Computed values

Si5C4Ge (Imm2), -3% uniaxial strain along [010] by PET-OMat-S (machine-learned potential) => volume per atom 11.9 Å3/atom
Ca3Ag3PBi2 (P-6) by r²SCAN+D3(BJ) => lowest ω_opt(Γ) (< 0 if imaginary) 50.68 cm^-1
BaCrMnO4 (Pmn2_1, No. 31) by PBE+U => total magnetic moment per atom 0.00 Bohr magnetons per atom
Ti4CN3 (Cmmm, No. 65) by PBE => formation energy per atom -1.57 eV/atom
Na3ScF2I4 (I4/mmm) by HSE03 => calculated Eg^dir 3.763 eV
ordered In0.75Ga0.25As0.25Sb0.75 (Pmm2, No. 25) by PET-MAD-S 1.6 (machine-learned potential) => polycrystalline shear modulus in the Voigt-Reuss-Hill approximation 23.98 GPa, E_VRH 61.43 GPa, νH 0.281, Vickers hardness HV from an empirical formula 3.621 GPa, aggregate compressional wave velocity VP 3.751 km s⁻¹, polycrystalline transverse sound velocity 2.071 km s⁻¹
monoclinic zirconium dioxide, -1.6% (010) biaxial strain by rev-vdW-DF2 (remark: doubtful) => electron effective mass m* 1.24 m_0
ordered FeS0.5Se0.5, nanosheet, -1.5% uniaxial strain along the shortest lattice vector by PBEsol => 2D uniaxial stress σ (positive in tension) -0.205 N/m
KTlCl2 (P-3m1, No. 164), in the KTlBr2 lattice by MACE-MPA-0 (machine-learned potential) => B0 15 GPa
STO (P6_3/mmc, No. 194) by r²SCAN => unit cell dimension a 5.576 Å, lattice constant c 13.74 Å, density 4.940 g/cm^3, average nearest-neighbour interatomic distance 2.084 Å, shortest Sr–X distance (X in the first shell) 2.644 Å, longest Sr bond length in the first coordination shell 2.804 Å; vs observed: SrTiO3 (Pm-3m): density 5.122 g/cm³ (293 K)
VHfTaSe6 (P3m1, No. 156), -1.5% (0001) biaxial strain by optB88-vdW => total magnetic moment per atom 0.12 Bohr magnetons per atom
Mn2CoAgSb2 (R3m, No. 160), -3% uniaxial deformation along [11-20] by PBE => unit cell dimension a 4.307 Å, lattice constant c 21.80 Å, density 7.570 g/cm^3, average nearest-neighbour interatomic distance 2.528 Å, shortest Ag–X distance (X in the first shell) 2.694 Å, longest Ag bond length in the first coordination shell 2.871 Å